Q: What does HSE12s give for a slab cut parallel to the (001) plane of CoNi2Al2 (about 7 Å thick (on the ordered crystal's own axes), with Ag for the outermost Ni)?
A: The magnetization M is 0.3 μB per atom.